* aluminium (Al) (#225), atomic H adsorbate on the (111)-oriented surface, unreconstructed, with the B step (close-packed, with a triangular microfacet), on the vicinal (332) surface with terraces 13.1 Å wide, one H per 8.5 Å of step, with H at the step, in an fcc hollow, bonded to 1 Al of the terrace and 2 Al of the step's edge: PBEsol (remark: not checked against measurements; on a coarse k-mesh; may be a saddle) E − E(most stable step site) 0.32 eV